Computed values

## BaMnF4 [Cmc21], (010) surface, 7.5 Å film
r2SCAN+rVV10 results
remark: not the ground state; doubtful: it includes the strain energy of another functional's geometry
surface energy: 0.4 J/m2

## Ag2CdGeSe3Te [Amm2]
DFT (PBEsol) results
density of states within about 0.4 eV of the Fermi level: 0.302 states/eV per atom

## Sc4PSe2S [P2/m], neutral P-on-Se antisite (P_Se) (site 1 of 2), 32-atom supercell, elemental reference states
hybrid DFT (HSE06) results
remark: doubtful: it includes the strain energy of another functional's geometry
formation energy: 0.1 eV

## Ti2InN MAX phase, Pd-for-In substitution (Pd_In), 1/8 substitution
DFT (r2SCAN) results
lattice constant a: 3.067 Å
lattice constant c: 13.91 Å
mean distance from the doped site to its 12 nearest neighbours: 3.000 Å
change in volume per atom: -0.971 %